DFT results

Compound	Case	Theory	Remark	Result
clean NiAl(110) surface	surface Al atom (bonded to 6 Ni and 4 Al, and to Ni of the adsorbate; level with the adsorbate-free surface's top heavy atom) beside reacted Ni(CO)4 (split into C3NiO3 (on Al and Ni) and CO (on Ni)), at a coverage of 1.08/nm²	RPBE ΔSCF on r2SCAN+rVV10 geometries	its lab check passed, but had no case like this; other products may be lower	Al 2p3/2 relative binding energy (substrate line set to zero) 0.01 eV
bare α-Al2O3(0001)	surface Al atom (bonded to 3 O, and to Cl of the adsorbate; 0.4 Å above the adsorbate-free surface's top heavy atom; one of 3 alike) beside intact adsorbed AlCl3, coverage 0.73 per nm²	r2SCAN ΔSCF on r2SCAN+rVV10 geometries	its lab check passed, but had no case like this	Al 2p3/2 relative binding energy (substrate line set to zero) 0.44 eV; Al 2p3/2 XPS shift due to initial-state effects, measured from the substrate's own peak 0.15 eV; final-state component of the Al 2p3/2 CLS (referenced to the substrate line) 0.29 eV
clean RuAl(110) surface	surface Al atom (bonded to 6 Ru and 3 Al, and to Cl of the adsorbate; level with the adsorbate-free surface's top heavy atom; one of 2 alike) beside reacted WCl5 (split into Cl3W (on Al and Ru) and 2 × Cl (on Al and Ru)), at a coverage of 1.00/nm²	PBEsol ΔSCF on r2SCAN+rVV10 geometries	its lab check passed, but had no case like this; other products may be lower	Al 2p3/2 relative binding energy (substrate line set to zero) 0.62 eV